DFT results

- zinc blende silicon carbide: a thermal average over PBEsol's bands (fitted to HSE06's) electrons' conductivity mass on HSE06's bands 0.290 mₑ
- tungsten diselenide (space group P-6m2), carriers: electrons: a thermal average over PBEsol's bands (fitted to HSE06's, with spin-orbit coupling) electrons' conductivity mass on HSE06's bands 0.410 mₑ
- cadmium indium aluminum telluride CdInAlTe$_4$ (space group I-4): a thermal average over PBEsol's bands (fitted to HSE06's, with spin-orbit coupling) electrons' conductivity mass on HSE06's bands 0.419 mₑ
- LaBiO3 (space group R-3), carriers: electrons: a thermal average over PBEsol's bands (fitted to HSE06's, with spin-orbit coupling) electrons' conductivity mass on HSE06's bands 0.838 mₑ
- sodium platinum hydride Na$_2$PtH$_4$ (space group I4/mmm), carriers: electrons: a thermal average over PBEsol's bands (fitted to HSE06's, with spin-orbit coupling) electrons' conductivity mass on HSE06's bands 0.530 mₑ
- CdIn$_2$SiP$_4$ (space group I-42m), carriers: electrons: a thermal average over PBEsol's bands (fitted to HSE06's) electrons' conductivity mass on HSE06's bands 0.158 mₑ
- thulium bismuth oxide TmBiO$_3$ (space group R-3), carriers: electrons: a thermal average over PBEsol's bands (fitted to HSE06's) electrons' conductivity mass on HSE06's bands 0.716 mₑ
- indium gallium nitride InGa$_3$N$_4$ (space group Pmn2$_1$): a thermal average over PBEsol's bands (fitted to HSE06's) electrons' conductivity mass on HSE06's bands 0.182 mₑ
- stannite-type CuZn$_2$GaSe$_4$, carriers: electrons: a thermal average over PBEsol's bands (fitted to HSE06's) electrons' conductivity mass on HSE06's bands 0.137 mₑ
- zinc blende boron phosphide (space group F-43m), carriers: both: a thermal average over PBEsol's bands (fitted to HSE06's) electrons' conductivity mass on HSE06's bands 0.318 mₑ
- β-gallium oxide, carriers: electrons: a thermal average over PBEsol's bands (fitted to HSE06's) electrons' conductivity mass on HSE06's bands 0.280 mₑ
- CuAlTeSe (space group Cc), carriers: electrons: a thermal average over PBEsol's bands (fitted to HSE06's, with spin-orbit coupling) electrons' conductivity mass on HSE06's bands 0.161 mₑ
- thallium erbium selenide TlErSe$_2$ (space group R-3m): a thermal average over PBEsol's bands (fitted to HSE06's) electrons' conductivity mass on HSE06's bands 0.870 mₑ
- magnesium zinc selenide MgZn$_3$Se$_4$ (space group I-42m): a thermal average over PBEsol's bands (fitted to HSE06's) electrons' conductivity mass on HSE06's bands 0.163 mₑ
- Rb2Tl2PbO6 (space group C2/m): a thermal average over PBEsol's bands (fitted to HSE06's) electrons' conductivity mass on HSE06's bands 0.360 mₑ
- indium aluminum antimonide InAlSb$_2$ (space group I-42d), carriers: electrons: a thermal average over PBEsol's bands (fitted to HSE06's, with spin-orbit coupling) electrons' conductivity mass on HSE06's bands 0.080 mₑ
- thallium scandium selenide TlScSe$_2$ (space group R-3m), carriers: electrons: a thermal average over PBEsol's bands (fitted to HSE06's, with spin-orbit coupling) electrons' conductivity mass on HSE06's bands 0.883 mₑ
- tungsten molybdenum sulfide WMoS$_4$ (space group Pmma), carriers: electrons: a thermal average over PBEsol's bands (fitted to HSE06's, with spin-orbit coupling) electrons' conductivity mass on HSE06's bands 0.672 mₑ
- ZnGa$_2$SiSb$_4$ (space group I-42m), carriers: both: a thermal average over PBEsol's bands (fitted to HSE06's, with spin-orbit coupling) electrons' conductivity mass on HSE06's bands 0.165 mₑ, holes' conductivity mass on HSE06's bands 0.287 mₑ
- BeSi$_5$C$_4$N$_2$ (space group P-4m2), carriers: electrons: a thermal average over PBEsol's bands (fitted to HSE06's) electrons' conductivity mass on HSE06's bands 0.335 mₑ
- NaInO2 (space group R-3m), carriers: electrons: a thermal average over PBEsol's bands (fitted to HSE06's) electrons' conductivity mass on HSE06's bands 0.315 mₑ
- gallium aluminum antimonide GaAlSb$_2$ (space group P-4m2), carriers: electrons: a thermal average over PBEsol's bands (fitted to HSE06's, with spin-orbit coupling) electrons' conductivity mass on HSE06's bands 0.192 mₑ
- RbRhTe2 (space group P63/mmc): a thermal average over PBEsol's bands (fitted to HSE06's, with spin-orbit coupling) electrons' conductivity mass on HSE06's bands 0.313 mₑ
- barium magnesium zinc phosphide BaMgZnP$_2$ (space group P3m1), carriers: electrons: a thermal average over PBEsol's bands (fitted to HSE06's) electrons' conductivity mass on HSE06's bands 0.413 mₑ